Task: estimate the r2SCAN+rVV10 result for orthorhombic barium titanate (010)/InGaP₂(100) [zincblende (110)].
Answer: work of separation 1.17 J/m², shortest distance across 2.21 Å and interface dipole -1.69 eV

Q: What does r2SCAN+rVV10 give for calcium metaantimonate (101̄2)/zinc thiogallate (100)?
A: The work of separation is 0.659 J/m², the shortest distance across is 1.90 Å and the interface dipole is -1.10 eV.

Task: estimate the r2SCAN+rVV10 result for Fm-3m LiCl(100) on F-43m BeS(100), fit 2.
Answer: work of separation 0.638 J/m², shortest distance across 2.12 Å and interface dipole -1.44 eV

Q: What does r2SCAN+rVV10 give for chromium dioxide (100)/dimolybdenum nitride (001), fit 2?
A: The work of separation is 3.21 J/m², the shortest distance across is 1.87 Å and the contact potential is 2.74 eV.

Task: estimate the r2SCAN+rVV10 result for cadmium chloride (0001)/sodium bismuthate (0001).
Answer: work of separation 0.218 J/m², shortest distance across 2.81 Å and interface dipole 0.202 eV

Q: What does r2SCAN+rVV10 give for lithium iodide (100)/silver indium sulfide (110), fit 2?
A: The work of separation is 0.396 J/m², the shortest distance across is 2.39 Å and the interface dipole is -0.658 eV.

Task: estimate the r2SCAN+rVV10 result for P2/c NiWO4(120) on P-1 HfZrO4(001) [baddeleyite (001)].
Answer: work of separation 1.34 J/m², shortest distance across 1.96 Å and interface dipole 0.460 eV

Task: estimate the r2SCAN+rVV10 result for lead telluride (100)/barium selenide (100).
Answer: work of separation 0.699 J/m², shortest distance across 3.20 Å and interface dipole 1.44 eV

Q: What does r2SCAN+rVV10 give for titanium dioxide (100) [P4₂/mnm]/cubic strontium zirconate (100)?
A: The work of separation is 1.47 J/m², the shortest distance across is 1.92 Å and the interface dipole is 2.46 eV.

Q: What does r2SCAN+rVV10 give for calcium selenide (100)/hexagonal boron nitride (0001)?
A: The work of separation is 0.306 J/m², the shortest distance across is 3.54 Å and the interface dipole is 0.220 eV.

Task: estimate the r2SCAN+rVV10 result for R-3 CaSnO3(01-12) on P42/mnm GeO2(110).
Answer: work of separation 1.36 J/m², shortest distance across 1.81 Å and interface dipole -2.13 eV

Task: estimate the r2SCAN+rVV10 result for Pnma Co2Si(101) on Pnma LaScO3(100) (remark: this method failed a lab check: work of separation).
Answer: work of separation 1.73 J/m²

Q: What does r2SCAN+rVV10 give for rhenium(0001) bonded to TaN-ended ε-TaN-type tantalum nitride (112̄1)?
A: The work of separation is 3.78 J/m², the work of adhesion (at most twice the metal's surface energy) is 3.78 J/m², the contact angle is 79.7 degrees and the spacing is 2.05 Å.

Task: estimate the r2SCAN+rVV10 result for F-43m AgI(110) on F-43m ScAuSn(110).
Answer: work of separation 1.25 J/m², shortest distance across 2.75 Å and interface dipole 0.161 eV

Q: What does r2SCAN+rVV10 give for sodium oxide (110)/hexagonal copper aluminum oxide (101̄0)?
A: The work of separation is 1.13 J/m², the shortest distance across is 1.84 Å and the interface dipole is -2.77 eV.

Q: What does r2SCAN+rVV10 give for strontium fluoride (110)/tetragonal lead titanate (100)?
A: The work of separation is 1.38 J/m², the shortest distance across is 1.98 Å and the interface dipole is -0.757 eV.